Simulation summary

Within r2SCAN ΔSCF on r2SCAN+rVV10 geometries, a C atom (in C2H2; bonded to H and C, and to O of the surface) of reacted C2H2 (inserted into a surface Si-O bond) on OH-terminated amorphous SiO₂ (4.1 OH nm⁻²) (surface coverage 0.69 nm⁻²) (remark: its lab check passed, but had no case like this; one small patch, and a learned potential made the glass; the surface is metastable, as it has a lower form; other products may be lower) is found to have a core-level C 1s binding energy (from the vacuum level of the adsorbate-free surface, calibrated to one measured line) of 292.55 eV.
Within PBEsol ΔSCF on r2SCAN+rVV10 geometries, a C atom (bonded to 3 C and Ru; one of 2 alike) of intact adsorbed tricarbonyl(2,3-dimethylbutadiene)ruthenium on O(2×1)/Mo(110) with threefold-hollow adsorption at θ_O = 0.5 (surface coverage 0.89 nm⁻²) (remark: its lab check passed, but had no case like this; at best metastable, as a reacted form is lower) is found to have a core-level C 1s binding energy (from the Fermi level, calibrated to one measured line) of 284.81 eV.